Crystal & Case & Method & Remark & Result \\
\hline
ligand redistribution NbH2Cl3(g) + SiH4(g) → NbH3Cl2(g) + SiH3Cl(g) & - & ωB97M-V//ωB97X-D3(BJ) & - & Eckart tunneling factor at the highest transition state (100 °C) 1; Eckart tunneling factor at the highest transition state (200 °C) 1; Eckart tunneling factor at the highest transition state (300 °C) 1; Eckart tunneling factor at the highest transition state (400 °C) 1 \\
non-polar Pbcn phase of Hf0.5Zr0.5O2 with 3.12% of the cations replaced by Zn and 3.12% by W & stress-free, one quasi-random Hf15Zr15ZnWO64 cell & PBEsol & not checked against measurements & energy relative to the polar Pca21 phase 65.2 meV per formula unit \\
aqueous-phase water attack that cleaves the Si-O bond of a low-k carbon-doped oxide model (the Si(CH3)(OH)2-OSiH3 cluster) & 1 further explicit water, in pure water, direct path with no adduct & r²SCAN-D4/SMD//B3LYP-D4 & this method missed its lab check & Gibbs energy barrier at 25 °C (largest rise from the reactants or any minimum reached first) 115.4 kJ/mol; log10 of the Eyring rate per bond in s⁻¹ (25 °C, in pure water) -7.4 \\
α-cristobalite SiO2(101) with 4.9 single silanols per nm² & band of the Si-O stretch of OH bonded to Si (mixed with the bend of OH bonded to Si; motion of the slab's own bonds; the lower in wavenumber of 2 such; one mode per cell) at the reacting site after the step O-HfCl3* + H2O2 → O-HfCl2(OOH)* + HCl (earlier: HfCl4 binds at O-H and loses Cl as HCl), 1.6 nm² cell & rev-vdW-DF2 & such values missed their lab check in r2SCAN+rVV10; the product may have lower forms & harmonic wavenumber 879 cm-1 \\
amorphous Ga-Zn mixed oxide with a molar Ga-to-Zn ratio of 5:1 & O atom (bonded to 2 Ga and 2 Zn; 2.59 Å from the defect) at an O vacancy holding two H (charge +2; as one H on metal and a hydroxyl; the missing O was bonded to 2 Ga and 1 Zn; nearest metals Ga at 1.8 Å, Ga at 2.1 Å, Zn at 2.5 Å, Ga at 2.9 Å and Ga at 3.1 Å) & r2SCAN & such values missed their lab check; a learned potential made the glass & quadrupole coupling C_Q of ¹⁷O 3.45 MHz; field-gradient asymmetry η 0.70 \\
(111)-oriented TiN with one NH on every N site of the next growth layer & Ti atom (in Cl2Ti; bonded to 2 Cl, and to 3 N of the surface) of the adsorbed product of the step N-TiCl3* + H → N-TiCl2* + HCl (earlier: TiCl4 binds at N-H and loses Cl as HCl), coverage 1.08 per nm² & PBEsol ΔSCF on r²SCAN+rVV10 geometries & its lab check passed, but had no case like this; an idealized termination; its calibration, in a metal, may not carry over; the product may have lower forms; less sure for a transition metal in a compound & core-level Ti 2p3/2 binding energy (from the Fermi level, calibrated to one measured line) 455.26 eV \\
interfacial Ca in the Cu(111)/Si3N4(0001) coincidence interface (beta polymorph of Si3N4) & substituting on the most open Cu site, one solute atom per 0.50 nm², matched at 9:1 surface cells, rotated by 0°, Si3N4 strained by -0.3% and -0.3% & r2SCAN & not checked against measurements; an idealized interface, with no sites tried inside the Si3N4; the solute relaxes over 1 Å off that site & segregation energy from a substitutional site in bulk Cu (negative if bound) -2.10 eV \\
shorted capacitor of tetragonal (P42/nmc) Hf0.5Zr0.5O2 (100) between O-ended IrO2(100) electrodes & 8 cation planes thick, ordered alloy, clamped to the polar phase's lattice, pseudocubic indices, fourfold axis in the plane along the polar phase's long axis, rutile IrO2 strained to fit the film, abrupt single-domain model, planes counted from an interface, mean of both sides & r²SCAN+rVV10 & not checked against measurements; an electrode reconstructed & mean cation Bader charge in cation plane 1 2.64 e; mean cation Bader charge in cation plane 2 2.67 e; mean cation Bader charge in cation plane 3 2.67 e; mean cation Bader charge in cation plane 4 2.67 e \\